When beta′-AgZn (Pm-3m) is calculated with DFT-HSE06 (remark: not checked against measurements), the ρ₀ × λ, isotropic constant electron mean free path is 8.18 ×10⁻¹⁶ Ω m². When LiPt (P-6m2) is calculated with DFT-r2SCAN (remark: not checked against measurements), the (ρ₀λ)_a, constant mean free path is 7.18 ×10⁻¹⁶ Ω m², the c-axis ρ₀λ figure of merit in the constant-mean-free-path approximation is 33.4 ×10⁻¹⁶ Ω m² and the directionally averaged resistivity–mean free path product, constant-λ approximation is 9.72 ×10⁻¹⁶ Ω m². When Zn11Sr (I4_1/amd, tetragonal) (at the r2SCAN equilibrium geometry) is calculated with r2SCAN with spin–orbit coupling, the (ρ₀λ)_a, constant mean free path is 22.9 ×10⁻¹⁶ Ω m², the c-axis ρ₀λ figure of merit in the constant-mean-free-path approximation is 27.0 ×10⁻¹⁶ Ω m² and the resistivity times electron mean free path (same λ for all states, from the directional mean of the conductivity) is 24.1 ×10⁻¹⁶ Ω m². When B20-type rhodium germanide (at the r2SCAN equilibrium geometry) is calculated with DFT-HSE06, the ρ₀ × λ, isotropic constant electron mean free path is 79.7 ×10⁻¹⁶ Ω m². We ran DFT-PBEsol on NiMgGe (Pnma, orthorhombic) (remark: not checked against measurements) and found that its (ρ₀λ)_a, constant mean free path is 20.4 ×10⁻¹⁶ Ω m², its ρ₀λ product along b (constant mean free path approximation) is 10.1 ×10⁻¹⁶ Ω m², its c-axis ρ₀λ figure of merit in the constant-mean-free-path approximation is 15.3 ×10⁻¹⁶ Ω m² and its directionally averaged resistivity–mean free path product, constant-λ approximation is 14.1 ×10⁻¹⁶ Ω m². We ran r2SCAN with spin–orbit coupling on B2 CuPd (remark: not checked against measurements) and found that its ρ₀ × λ, isotropic constant electron mean free path is 10.0 ×10⁻¹⁶ Ω m². When La2InSi2 (Pbam) (r2SCAN structure, axes c < a < b) is calculated with r2SCAN with spin–orbit coupling, the (ρ₀λ)_a, constant mean free path is 67.4 ×10⁻¹⁶ Ω m², the ρ₀λ product along b (constant mean free path approximation) is 48.9 ×10⁻¹⁶ Ω m², the c-axis ρ₀λ figure of merit in the constant-mean-free-path approximation is 18.1 ×10⁻¹⁶ Ω m² and the resistivity times electron mean free path (same λ for all states, from the directional mean of the conductivity) is 33.1 ×10⁻¹⁶ Ω m². When InNa2 (C222_1, orthorhombic) (r2SCAN-optimized geometry with lattice parameters a < c < b) is calculated with DFT-PBEsol (remark: its Fermi surface is small, so slight doping could change this greatly), the (ρ₀λ)_a, constant mean free path is 163 ×10⁻¹⁶ Ω m², the ρ₀λ product along b (constant mean free path approximation) is 204 ×10⁻¹⁶ Ω m², the c-axis ρ₀λ figure of merit in the constant-mean-free-path approximation is 154 ×10⁻¹⁶ Ω m² and the resistivity times electron mean free path (same λ for all states, from the directional mean of the conductivity) is 171 ×10⁻¹⁶ Ω m². When Sn5Rh3Y2 (Cmc2_1, orthorhombic) (r2SCAN-optimized geometry with lattice parameters a < c < b) is calculated with LAK, the (ρ₀λ)_a, constant mean free path is 10.7 ×10⁻¹⁶ Ω m², the ρ₀λ product along b (constant mean free path approximation) is 97.3 ×10⁻¹⁶ Ω m², the c-axis ρ₀λ figure of merit in the constant-mean-free-path approximation is 36.9 ×10⁻¹⁶ Ω m² and the resistivity times electron mean free path (same λ for all states, from the directional mean of the conductivity) is 22.9 ×10⁻¹⁶ Ω m². We ran DFT-r2SCAN on NiNbTe5 (Cmcm, orthorhombic) (r2SCAN-relaxed structure, a < b < c) (remark: without dispersion, so weakly bound layers or chains may lie too far apart) and found that its (ρ₀λ)_a, constant mean free path is 21.2 ×10⁻¹⁶ Ω m², its ρ₀λ product along b (constant mean free path approximation) is 218 ×10⁻¹⁶ Ω m², its c-axis ρ₀λ figure of merit in the constant-mean-free-path approximation is 34.2 ×10⁻¹⁶ Ω m² and its resistivity times electron mean free path (same λ for all states, from the directional mean of the conductivity) is 37.1 ×10⁻¹⁶ Ω m². When niobium monosulfide (P-6m2, hexagonal) is calculated with DFT-PBEsol (remark: not checked against measurements), the (ρ₀λ)_a, constant mean free path is 9.40 ×10⁻¹⁶ Ω m², the c-axis ρ₀λ figure of merit in the constant-mean-free-path approximation is 6.08 ×10⁻¹⁶ Ω m² and the directionally averaged resistivity–mean free path product, constant-λ approximation is 7.95 ×10⁻¹⁶ Ω m². When 1T-tantalum carbosulfide (P-3m1, trigonal) (at the r2SCAN equilibrium geometry) is calculated with DFT-r2SCAN (remark: without dispersion, so weakly bound layers or chains may lie too far apart), the (ρ₀λ)_a, constant mean free path is 13.7 ×10⁻¹⁶ Ω m², the c-axis ρ₀λ figure of merit in the constant-mean-free-path approximation is 437 ×10⁻¹⁶ Ω m² and the resistivity times electron mean free path (same λ for all states, from the directional mean of the conductivity) is 20.2 ×10⁻¹⁶ Ω m². When zirconium diantimonide (Pnnm, orthorhombic) (r2SCAN-relaxed structure, c < a < b) is calculated with r2SCAN with spin–orbit coupling, the (ρ₀λ)_a, constant mean free path is 141 ×10⁻¹⁶ Ω m², the ρ₀λ product along b (constant mean free path approximation) is 59.3 ×10⁻¹⁶ Ω m², the c-axis ρ₀λ figure of merit in the constant-mean-free-path approximation is 87.2 ×10⁻¹⁶ Ω m² and the resistivity times electron mean free path (same λ for all states, from the directional mean of the conductivity) is 84.7 ×10⁻¹⁶ Ω m². We ran r2SCAN with spin–orbit coupling on RhSc3C4 (Immm, orthorhombic) (r2SCAN-relaxed structure, a < b < c) (remark: the lattice has imaginary phonons at 295 K in one or more functionals) and found that its (ρ₀λ)_a, constant mean free path is 14.0 ×10⁻¹⁶ Ω m², its ρ₀λ product along b (constant mean free path approximation) is 11.8 ×10⁻¹⁶ Ω m², its c-axis ρ₀λ figure of merit in the constant-mean-free-path approximation is 92.9 ×10⁻¹⁶ Ω m² and its resistivity times electron mean free path (same λ for all states, from the directional mean of the conductivity) is 18.0 ×10⁻¹⁶ Ω m². We ran RPBE on Pt2CaGe2 (P4/nmm, tetragonal) (remark: not checked against measurements; the phonons aren't converged; the lattice has imaginary phonons at 295 K in one or more functionals) and found that its (ρ₀λ)_a, constant mean free path is 9.67 ×10⁻¹⁶ Ω m², its c-axis ρ₀λ figure of merit in the constant-mean-free-path approximation is 65.6 ×10⁻¹⁶ Ω m² and its directionally averaged resistivity–mean free path product, constant-λ approximation is 13.5 ×10⁻¹⁶ Ω m². We ran LAK on Ta2Se (P4/nmm, tetragonal) (at the r2SCAN equilibrium geometry) (remark: without dispersion, so weakly bound layers or chains may lie too far apart) and found that its (ρ₀λ)_a, constant mean free path is 17.8 ×10⁻¹⁶ Ω m², its c-axis ρ₀λ figure of merit in the constant-mean-free-path approximation is 41.4 ×10⁻¹⁶ Ω m² and its resistivity times electron mean free path (same λ for all states, from the directional mean of the conductivity) is 22.0 ×10⁻¹⁶ Ω m².